{"compound": "C–C scission C2(a) → 2 C(a) on the Ru(0001) slab", "method": "rev-vdW-DF2", "remark": "this method missed its lab check", "forward barrier Ea,fwd, referenced to the adsorbed reactant [eV]": 1.15}
{"compound": "loss of one H atom from adsorbed CH₃CCHC(CH)O to the Mo(321) surface, leaving CH₃CCHC(C)O* and H*", "method": "optB88-vdW//rev-vdW-DF2", "remark": "the same calculation in rev-vdW-DF2 missed its lab check", "forward barrier Ea,fwd, referenced to the adsorbed reactant [eV]": 0.37}